Calculated properties

Compound, Space group, Case, Functional, Remark, ΔEf [eV atom⁻¹], experiment
In6Se5S, "Cm, No. 8", -, PBE+D3(BJ), -, -0.50, -
SnSi2CGe2, "Cm, No. 8", -, PBE+D3(BJ), doubtful: it includes the strain energy of another functional's geometry, 0.28, -
Zn4PbGe3O8, -, 2D sheet, MACE-MPA-0 (machine-learned potential), -, -1.16, -
TiSnPtSe6, "Cm, No. 8", "2D sheet, 1 layer", DFT (PBE), doubtful: it includes the strain energy of another functional's geometry, -0.58, -
Nb3Mo3Al2, "Pmm2, No. 25", -, DFT (PBEsol), -, -0.22, -
AgPS3, C2/m, -, DFT (r2SCAN), -, -0.26, -
Cs2HfCl6, Fm-3m, -, DFT (PBEsol), -, -2.10, -
Zr2N2ClBr, R3m, "sheet, 1 layer", PET-OMat-S+D3(BJ) (machine-learned potential), -, -1.94, -
BaZrO3 (barium zirconium oxide), "Imma, No. 74", -, DFT (PBE), doubtful: it includes the strain energy of another functional's geometry, -3.27, BaZrO3 (Pm-3m): formation enthalpy = -1779.5 kJ/mol (298 K)
In2V2O3S3, "C2, No. 5", -, DFT-LDA, doubtful: it includes the strain energy of another functional's geometry, -1.46, -
NaAgClBr, "R3m, No. 160", -, PET-OMAD-S (machine-learned potential), -, -1.06, -
SnTi3O8, P3m1, -, DFT (PBEsol), doubtful, -2.61, -
InGaSSe, R3m, "sheet, 1 layer", DFT-LDA, -, -0.53, -
tetragonal FeTe, P4/nmm, -, SevenNet-l3i5 (machine-learned potential), doubtful: it includes the strain energy of another functional's geometry, -0.10, -
ordered K2NaAlAs1.5P0.5, "Cm, No. 8", -, DFT (PBEsol), doubtful: it includes the strain energy of another functional's geometry, -0.55, -
Ca2CrReO6, "Fm-3m, No. 225", -, DFT (PBE), doubtful, -2.23, -